DFT results

We ran PBEsol on rhombohedral LiSbTi2S6 in #146 and found that its calculated min. direct gap is 0.702 eV.
We ran HSE06 on orthorhombic Ti2ZrBa3O9 in #25 (at 1.5 GPa) and found that its calculated min. direct gap is 3.976 eV.
We ran WC on Ga5InN6 in Cm and found that its calculated min. direct gap is 1.223 eV.
We ran B3LYP on monoclinic ordered Sn0.5Ge0.5O2 in #13 (-3.6% biaxial strain in the (100) plane, other dimensions held) and found that its calculated min. direct gap is 4.794 eV.